| compound | case | functional | remark | trap level Et(+2/+1) above EV of monoclinic ZrO₂ [eV] |
|---|---|---|---|---|
| V_O near the m-ZrO₂(001)/a-SiO₂ interface | 0.6 Å into the amorphous SiO2 from interface 2, at a site bonded to 1 Si + 1 Zr | TASK | one site in one model; a metastable level in HSE06; not converged with the cell's size; the same calculation in HSE06 missed its lab check | 4.03 |